## CoCrS2I2, sheet
DFT (PBEsol) results
net moment: 0.49 μB per atom